When a C atom (in a molecule with no bond to the surface; bonded to 3 H and Si; one of 3 alike) of intact adsorbed SiMe3(NH2) on low-cristobalite SiO₂ (101) facet terminated by single silanols at 4.9/nm² (surface coverage 0.61 nm⁻²) is calculated with r²SCAN ΔSCF on r²SCAN+rVV10 geometries (remark: not checked against measurements), the core-level C 1s binding-energy shift (relative to C bonded to 3 H and Si in gaseous SiMe3(NH2)) is 0.02 eV, the initial-state part of the C 1s shift (relative to C bonded to 3 H and Si in gaseous SiMe3(NH2)) is 0.57 eV and the final-state (screening) part of the C 1s shift (relative to C bonded to 3 H and Si in gaseous SiMe3(NH2)) is -0.55 eV.
We ran HSE06 ΔSCF on r²SCAN+rVV10 geometries on a C atom (in a molecule with no bond to the surface; bonded to 2 H and 2 C; one of 2 alike) of intact adsorbed BuNH2 on hydroxyl-terminated α-Al₂O₃(0001) at a bridging OH coverage of 15.3 nm⁻² (surface coverage 0.73 nm⁻²) (remark: not checked against measurements) and found that its core-level C 1s binding-energy shift (relative to C bonded to 2 H and 2 C in gaseous BuNH2, a mean over 2 such atoms) is -0.93 eV.